With r2SCAN+rVV10, we obtain for a neutral O_i center in Cu2InGaO4 (P-6m2, hexagonal) (48-atom simulation cell) a net spin magnetization integrated over the cell of 2 Bohr magnetons and a largest local magnetic moment (spin contribution) of 0.453 Bohr magnetons.
Calculations on LaY3Ta2Nb2O16 (C2, monoclinic) with PBEsol yield an electron effective mass of 3.16 m₀.
Calculations on Pt2InAs (Pmn21) with LDA yield a lowest zone-center optical phonon frequency (negative if imaginary) of 55.91 cm^-1.
Calculations on a sheet of In2GaTe4 (P3m1) (2 layers) with PBE+rVV10L (remark: doubtful) yield a work function φ of 4.05 eV.
Calculations on Hg2SeTe (R3m, rhombohedral) with r2SCAN yield a volume per atom of 32.6 Å³ per atom.
Calculations on GaVC2(11-20) surface (P6_3mc, hexagonal) (4.9 Å thick film) with WC (remark: doubtful: it includes the strain energy of another functional's geometry) yield an E_surf of 2.14 J m⁻².
With PBE, we obtain for a 2D form of 3R-molybdenum diselenide (N = 3 layers) (remark: doubtful) an E_vac − E_CBM of 4.10 eV.
Calculations on a 2D form of HfVTe4 (P2/m, monoclinic) (N = 2 layers) with PBE+D3(BJ) yield a work function φ of 4.84 eV.
With PBEsol, we obtain for TiMoC(11-20) surface (P3m1, trigonal) (6.0 Å thick film) a work function φ of 3.58 eV.
With PBEsol, we obtain for a S_Cl center in K3BaSe2Cl (P4/mmm, tetragonal) (1/4 substitution) a calculated max. energy gap near EF of 1.319 eV and a calculated occupied-unoccupied gap of 0.000 eV.
Calculations on MnFeTe2 (P-3m1, trigonal) with PBE yield a volume per atom of 20.0 Å³ per atom.
Calculations on GaAl2InO6 (R3, rhombohedral) with SCAN (remark: doubtful: it includes the strain energy of another functional's geometry) yield a mixing enthalpy with respect to R3 GaAl3O6 and R3 GaIn3O6 of 44.84 meV per atom.